- (20-1) Ho2O3 surface in C2/m: r²SCAN+rVV10 (remark: 4f levels left out) ionization energy 6.57 eV
- (10-2) InTa3O9 surface in P2_1/m: r²SCAN ionization energy 7.30 eV
- BaSr2Ti2O7 in I4/mmm, (001) surface: r²SCAN ionization energy 3.94 eV
- AlTi2O5 in Cmcm, (110) surface: r²SCAN ionization energy 3.81 eV
- (110) Bi3SiS6 surface in Cmc2_1: r²SCAN+rVV10 ionization energy 5.40 eV
- (001) Ba3Mo2O7 surface in I4/mmm: r²SCAN ionization energy 1.03 eV
- (001) HfZr2N4 surface in Cmcm: r²SCAN+rVV10 ionization energy 5.58 eV
- (100) Li2SiSe3 surface in Cmc2_1: r²SCAN+D4 ionization energy 5.88 eV